According to rev-vdW-DF2//r2SCAN+rVV10, AlMe2Cl adsorbed on diamond(100)-(2×1), with one H on each dimer atom (coverage 0.99 per nm², intact) (remark: not checked against measurements; counts from the monomer, though the vapour can be largely dimers) has an electronic adsorption energy ΔE_ads, exothermic negative of -0.40 eV.
At the r2SCAN on HSE06 geometries level, the Oᵢ-Pt_Si complex in diamond cubic Si (charge +1, spin 1/2, about Cs symmetry, nucleus: Pt with 4 Si at 2.33 to 2.37 Å, part of the defect and with the most spin) (remark: transition-metal guests' couplings missed their lab check; probably depends on the cell's size; the orbital term is left out, and may be large; in a test radical the isotropic part was over 25% off the all-electron value) shows a ¹⁹⁵Pt dipolar hyperfine constant A_dip (A∥ = A_iso + 2A_dip) of 168 MHz.
According to optB88-vdW//rev-vdW-DF2, the reaction HCOOH* → CHOH* + O* on Ru(10-15) (remark: not checked against measurements) has a reaction energy E_rxn, non-interacting separate adsorbates of -0.59 eV.
At the a collision-limit estimate on PBE0-D3(BJ) level, the gas-phase reaction AsH2(NH2) → AsH2 + NH2 (remark: not checked against measurements) shows a maximum possible log10 k∞ at 200 °C, k∞ in s⁻¹ of -11.3, a maximum possible log10 k∞ at 300 °C, k∞ in s⁻¹ of -6.3 and a maximum possible log10 k∞ at 400 °C, k∞ in s⁻¹ of -2.8.
At the B2GP-PLYP-D3(BJ)//ωB97X-D3(BJ) level, the gas-phase dissociative ionization e⁻ + InMe2Et → InMeEt⁺ + CH3 + 2 e⁻ (remark: not checked against measurements) shows a thermochemical threshold at 0 K of 8.31 eV.
At the DFT-r2SCAN level, the Cl_O defect in a-In-Ga-Zn-O with a cation ratio of In:Ga:Zn = 2:2:1 (oxygen position formerly bound to zinc (1.91 Å) and indium (2.14, 2.18, 2.25 Å), electron chemical potential at the CBM, atomic references ½Cl₂ and ½O₂) (remark: a learned potential made the glass; not checked against measurements; one site in one model) shows an energy required to form the defect in charge state +1 of 1.73 eV.
According to rev-vdW-DF2, the reaction Rh(CH2CHCH2)3* + O* → Rh(CH2CHCH2)2* + CH2CHCH2O* on Rh(111) precovered with 5.7 CO per nm² (A = 1.57 nm²) (remark: this method missed its lab check on clean surfaces' barriers; the barrier may be too low, as DFT didn't follow the whole path; DFT didn't follow the whole path) has an energy barrier measured from the isolated adsorbed reactants of 1.55 eV and a reverse barrier height, Eb,rev, from products at infinite separation on the surface of 2.99 eV.
At the LAK on r2SCAN geometries level, an O atom (bonded to 1 In, 2 Ga and 1 Zn; 3.53 Å from the defect) at an O vacancy holding one H (charge -1; as H on metal; the missing O was bonded to 3 In and 1 Ga; nearest metals In at 1.6 Å, In at 1.8 Å, In at 2.2 Å, Zn at 3.5 Å and Ga at 3.6 Å) in amorphous InGaZnO₄ (a-InGaZnO₄) (remark: such values missed their lab check; a learned potential made the glass; metals trap two of the electrons, and in HSE06 such forms are almost never as stable as charge +1) shows an electric quadrupole coupling constant C_Q of the O-17 nucleus of -2.35 MHz.
At the DFT (LDA) level, Pca2₁ ZrO₂ with 3.12% Sr on cation sites, compensated by vacancies on 1.56% of O sites ((001) film, 0% epitaxial strain, one Zr₃₁SrO₆₃ SQS supercell) (remark: not checked against measurements) shows an εr^S (static, mean) of 24.8, an out-of-plane static dielectric constant at fixed strain of 26.8, a mean optical dielectric constant of 5.43, a static dielectric constant for E ∥ a (long axis), clamped cell of 21.4, a static dielectric tensor component ε22 at constant strain of 26.2 and a static dielectric constant along the polar c axis at fixed strain of 26.8.
According to DFT-PBEsol, randomly located oxygen interstitial defects (O_i) in Ta (space group No. 229) (defect-to-lattice-site ratio 12.0:100) has a typical nearest-neighbor distance d(O–O) of 3.65 Å, a typical nearest-neighbor distance from O to Ta of 2.02 Å and a typical nearest-neighbor distance d(Ta–Ta) of 2.75 Å.
According to r2SCAN+rVV10//rev-vdW-DF2, the reaction Ti(CH3CH(CH3)O)4(NH3)* → Ti(CH3CH(CH3)O)4* + NH3* on N/Ti-terminated TiN(100) (remark: this method puts whole depositions too far uphill) has a reaction energy E_rxn, non-interacting separate adsorbates of -0.30 eV.
At the LAK ΔSCF on r2SCAN geometries level, an O atom (of a hydroxyl; neighbours Ga at 1.87 Å (which has 5 O), In at 2.19 Å (5 O); H at 0.978 Å; 0.98 Å from the defect) at interstitial H (charge +1; as a hydroxyl; nearest metals Ga at 2.4 Å, Ga at 2.5 Å, In at 2.7 Å, Ga at 2.8 Å and Ga at 3.0 Å) in In-Ga-O in the amorphous phase (In:Ga at. ratio 1:5) (remark: a learned potential made the glass; without the cell's charged background, about 0.2 eV higher per unit of positive charge) shows an O 1s core-level binding energy shift relative to the O average in the defect-free film of 1.46 eV.
According to ωB97X-D3(BJ), the gas-phase oxidative addition Ru(Me-amd)2(CO) + SiH4 → RuH(Me-amd)2(SiH3)(CO) (Me-amd: N,N'-dimethylacetamidinate) has a net charge on the Ru atom in reactant 1 by Hirshfeld partitioning of 0.47 e, a length of the reacting Si–H bond in the second reactant of 1.48 Å, a Mayer bond order (MBO) of the reactive Si–H bond in the second reactant of 0.96 and a Hirshfeld partial charge on the Si atom of the second reactant of 0.29 e.
According to r2SCAN-D4//ωB97X-D3(BJ), gaseous MoCl(PMe3)2 (name: chlorobis(trimethylphosphine)molybdenum) has a sextet–quartet electronic energy gap, E(sextet) − E(quartet) of 0.23 eV and an electronic spin-state splitting E_doublet − E_quartet of 0.46 eV.
According to ωB97M-V//ωB97X-D3(BJ), the gas-phase dissociation ZnEt2(OMe2) → ZnEt(OMe2) + C2H5 (remark: not checked against measurements) has a bond dissociation energy D_0 of 2.93 eV.
According to harmonic transition-state theory on r2SCAN+rVV10//rev-vdW-DF2, *MoO₂Cl → *MoOCl + *O on Mo(110) predosed with oxygen to 8.0 atoms nm⁻² (A = 1.12 nm²) (remark: the same calculation in rev-vdW-DF2 missed its lab check on clean surfaces' barriers; the barrier may be too high, as the path starts above the reactants' lowest state; the saddle has no imaginary mode on a rigid slab; the layer rearranges into a higher form than its reference, and a lower one may exist) has a 300 °C reverse rate constant per site at unit coverages, log10(k/s⁻¹) of 6.7.
According to rev-vdW-DF2, the reaction H2* → 2 H* on Al/Sc-terminated Al3Sc(111) precovered with 13.8 N per nm² (A = 1.16 nm²) (remark: not checked against measurements; the surface itself rearranges; the layer rearranges into a lower form than its reference; the layer is metastable) has a reaction energy E_rxn, non-interacting separate adsorbates of -1.50 eV.
According to PBEsol + Kubo-Greenwood, TaSi₂ (amorphous) (quenched from the liquid, stationary atoms) (remark: the same calculation in r2SCAN missed its lab check on glasses; such Si-rich glasses come out far too low; a learned potential made the glass) has a residual electrical resistivity of 179 μΩ·cm.
According to r2SCAN+rVV10, polar orthorhombic (Pca21) ZrO2 with La on 3.12% of the cation sites and F on 1.56% of the anion sites (stress-free, one quasi-random Zr31LaO63F cell, single domain, axis 1 the long one and 3 along the polarization as counted from fluorite) has a clamped-ion contribution to the piezoelectric constant e33 of 0.64 C m⁻², an ion-relaxation contribution to e33 of -2.37 C m⁻² and an elastic constant C33 without internal-strain relaxation of 414 GPa.
According to HSE06 on r2SCAN geometries, an O atom (bonded to 1 In, 1 Ga and 2 Zn at 1.86 to 2.13 Å) in a-InGaZnO (In:Ga:Zn = 4:2:3) (melt-quench model no. 6, without defects) (remark: such values missed their lab check; a learned potential made the glass; the sign means little, as η is near 1) has an electric quadrupole coupling constant C_Q of the O-17 nucleus of -2.65 MHz.
At the transition-state theory on r2SCAN+rVV10 level, the etch step (*O)3SiF + H(g) → (*O)2SiF• + *OH (H• breaking the Si-O back bond, from the O side) on OH-covered amorphous SiO₂ (4.1 nm⁻²) (initial bond lengths at one Si site: Si–F 1.58 Å, Si–O 1.60, 1.61, 1.63 Å, cell area 1.45 nm²) (remark: this method missed its lab check on barriers; one patch of a glass that a learned potential made; one site of one small amorphous model; semilocal DFT tends to lower or remove radicals' barriers; the reference surface relaxed to a lower form; the surface is metastable, as it has a lower form) shows a log10 r (r in s⁻¹ per free site) from the gas phase at 1 Torr, 25 °C of -17.5, a log10 r (r in s⁻¹ per free site) from the gas phase at 1 Torr, 250 °C of -7.7 and a log10 r (r in s⁻¹ per free site) from the gas phase at 1 Torr, 600 °C of -2.4.
At the DFT-r2SCAN level, a regular O atom near the interface of amorphous SiO2 on β-Ga2O3(-201) (1.3 Å into the amorphous SiO2 from interface 2, total charge +1, reaction: among the atoms of O-H, a step that breaks Ga-O, Ga-O and O-H and forms O-H) (remark: one path at one site in one model; a more direct path may be much lower; the products have a lower arrangement; not checked against measurements) shows a backward barrier of 0.11 eV.
According to DFT-HSE06, a Cr_In center in wurtzite InN (space group No. 186) has a nearest-neighbour distance dNN of Cr (neighbour: N), charge +2 of 1.81 Å, a chromium displacement from the lattice site in the +2 charge state of 0.01 Å, a nearest-neighbour distance dNN of Cr (neighbour: N), charge +1 of 1.90 Å and a chromium displacement from the lattice site in the +1 charge state of 0.01 Å.
At the PBE0-D3(BJ)/SMD//B3LYP-D4 with no outer waters level, the aqueous equilibrium [Au(H2O)4]³⁺ + C2H4NO2⁻ ⇌ [Au(C2H5NO2)(OH)(H2O)2]²⁺ + H2O (ligand, in any protonation state: glycinate) (remark: the same calculation in ωB97M-V/SMD missed its lab check; the method's mean absolute error on like measurements is 8.8 log units) shows a log stability constant (log₁₀ K) at 25 °C of 44.5.
At the DFT-r2SCAN level, Bi on Sb's site at the intrinsic stacking fault on (111) in GaSb (space group F-43m) (charge 0) shows a net atomic charge of Bi from Bader analysis, site nearest the fault plane of -0.30 e, a nearest-neighbour distance of Bi at the site closest to the fault plane of 2.72 Å, a Q_Bader(Bi), far from the fault of -0.30 e, a dNN(Bi) far from the fault of 2.716 Å and a relaxation volume at a bulk-like site far from the fault plane of 5.9 Å3.
At the LAK on r2SCAN geometries level, an O atom (neighbours Ga at 1.86 Å (which has 4 O), Ga at 1.88 Å (3 O), Zn at 2.12 Å (4 O), Ga at 2.19 Å (5 O); 3.27 Å from the defect) at an O vacancy (charge +1; the missing O was bonded to 1 In and 3 Ga; nearest metals Ga at 1.8 Å, Ga at 2.1 Å, Ga at 2.5 Å, In at 2.5 Å and Ga at 3.2 Å) in amorphous In-Ga-Zn oxide (In:Ga:Zn = 1:4:1) (remark: a learned potential made the glass; this form is never the stable one in HSE06) shows a local s spin magnetization inside the PAW sphere of 0.004 electrons and an α minus β p-electron population in the atom's PAW sphere of 0.044 electrons.
According to r2SCAN + Boltzmann transport with a constant relaxation time, LuTe₃ (space group No. 63) (r2SCAN cell and atomic positions, with b > c > a) (remark: this method missed its lab check on Hall coefficients for a constant mean free path; without dispersion, so weakly bound layers or chains may lie too far apart; so anisotropic that a polycrystal's value can lie far from the mean; numerically unsure, as it hardly conducts in one direction) has an ordinary RH (B ∥ a, B → 0, 295 K) of -2.60 ×10⁻¹⁰ m³/C, a low-field ordinary Hall constant at 295 K for a field applied along the b direction (positive if hole-like) of 0.628 ×10⁻¹⁰ m³/C, a low-field ordinary RH (295 K, H ∥ c) of -7.76 ×10⁻¹⁰ m³/C and an ordinary ⟨RH⟩ (295 K, B → 0, orientation average) of -3.24 ×10⁻¹⁰ m³/C.
At the HSE06 on HSE06+D3(BJ) geometries level, a Hf atom (bonded to 6 O at 1.95 to 2.43 Å; 2.0 Å from the defect's centre; 2.2 Å into the amorphous HfO2 from the interface) at an O dangling bond (backed by two Hf) (charge -1; 1.2 Å into the amorphous HfO2 from the interface) in a stack of amorphous HfO2 on monolayer WS2 (remark: one small model of the interface) shows a ground-state intrinsic atomic orbital charge q_IAO of Hf of 1.55 e.
At the transition-state theory on ωB97M-V//PBE0-D3(BJ) level, the gas-phase reaction SbH2(nPr) → SbH3 + propene (remark: not checked against measurements) shows a log10 k∞ (s⁻¹) at 200 °C of -14.8, a log10 k∞ (s⁻¹) at 300 °C of -9.8 and a log10 k∞ (s⁻¹) at 400 °C of -6.3.
At the RPBE//r2SCAN+rVV10 level, α-MoO₃(010) (initially bare) at a coverage of 7.0 HF/nm² (cell area 1.29 nm²) (remark: a rebuilt layer, which a real surface needn't reach; the slab may be too thin) shows a ΔV_vac relative to the unmodified surface, referenced to the bulk-like potential in the slab interior of -0.51 eV.
According to a collision-limit estimate on r2SCAN-D4//PBE0-D3(BJ), the gas-phase reaction SiCl3(OH) → SiCl3 + OH (remark: not checked against measurements) has a maximum possible log10 k∞ at 200 °C, k∞ in s⁻¹ of -38.8, a maximum possible log10 k∞ at 300 °C, k∞ in s⁻¹ of -29.0 and a maximum possible log10 k∞ at 400 °C, k∞ in s⁻¹ of -22.0.
At the HSE06 + Boltzmann transport with a constant mean free path level, ThCr2Si2-type YIr₂Si₂ (at the r2SCAN equilibrium geometry) (remark: the same calculation in r2SCAN missed its lab check) shows an ordinary RH (B ∥ a, B → 0, 295 K) of 4.26 ×10⁻¹⁰ m³/C, a low-field ordinary RH (295 K, H ∥ c) of 0.280 ×10⁻¹⁰ m³/C and an ordinary ⟨RH⟩ (295 K, B → 0, orientation average) of 2.93 ×10⁻¹⁰ m³/C.